With r2SCAN+D3(BJ)-ATM, we obtain for RbCdInBr6 (P312, No. 149) (with the lattice vectors of RbCdInCl6) a calculated smallest valence-to-conduction band gap at the same k-point of 3.377 eV. With rigid-ion Morse (force field), we obtain for Sc2ZnGeO6 (R3) a stiffness matrix element C44 of 79.80 GPa, a ν (Hill average) of 0.278, an aggregate compressional wave velocity VP of 7.681 km/s, a transverse elastic wave velocity in the polycrystal of 4.262 km/s and a Debye temperature derived from elastic moduli of 640.3 K. With PBEsol, we obtain for ordered Sn0.125Si0.875 (Amm2, No. 38) a Debye temperature derived from elastic moduli of 494.1 K. Calculations on NaClF2 (R-3m, No. 166) with rSCAN yield a calculated bandgap of 2.7 eV. With r²SCAN, we obtain for BaPdZnIn (R3m, No. 160) (with the lattice vectors of BaAuZnIn) an electronic DOS in a window of about ±0.2 eV centered on the Fermi energy of 0.531 states/eV per atom and a mean magnitude of the group velocity on the Fermi surface of 4.881 10⁵ m/s. With r²SCAN, we obtain for In4Al2P3Sb3 (P3m1) (remark: without LO-TO splitting) a highest Γ-point phonon frequency of 426 cm⁻¹. Calculations on Zr4NiCu3 (P4/mmm) with PET-OMat-S (machine-learned potential) (remark: without LO-TO splitting) yield a highest Γ-point phonon frequency of 189 cm⁻¹. Calculations on ordered W0.75Mo0.25 (Pmm2, No. 25) with GAM (remark: doubtful) yield an electronic DOS in a window of about ±0.2 eV centered on the Fermi energy of 0.339 states/eV per atom.